According to r2SCAN+rVV10, a bilayer of MoSiGeN4 (N-Si-N-Mo-N-Ge-N from the bottom) with its upper layer shifted 1/6 of the cell's long diagonal from AbBcBbA AbBcBbA stacking (sites lettered from the bottom, anions in capitals, AbBcBbA BcCaCcB is at 1/3) (remark: not checked against measurements) has an energy difference from the AbBcBbA BcCaCcB stacking of 41.15 meV per unit cell, a d_int (distance between the layers' facing atomic planes) of 3.205 angstrom and a dipole potential step (upper vacuum relative to lower vacuum) of -1027.7 mV.

At the r2SCAN+rVV10 level, a bilayer of WSiGeN4 (N-Si-N-W-N-Ge-N from the bottom) on WSi2N4 midway between AbBcBbA BcCaCcB and AbBcBbA CaAbAaC stacking (stacking notation starts at the bottom, capitals mark anions, common in-plane lattice imposed on the layers) (remark: not checked against measurements) shows an energy difference from the AbBcBbA BcCaCcB stacking of 13.57 meV per unit cell, a d_int (distance between the layers' facing atomic planes) of 3.083 angstrom and a dipole potential step (upper vacuum relative to lower vacuum) of -555.1 mV.